compound & symmetry & system & theory & lattice parameter a [Å] & unit-cell parameter c [Å] & mass density [g/cm³] & nearest-neighbor distance averaged over all atoms [Å] & distance from aluminum to the closest atom in its first coordination shell [Å] & distance from Al to its farthest first-shell neighbor [Å] \\
\hline
Al4Zr2C5 & R-3m & -0.75% biaxial strain in the (0001) plane & r2SCAN meta-GGA & 3.316 & 41.13 & 4.458 & 2.083 & 1.937 & 2.167 \\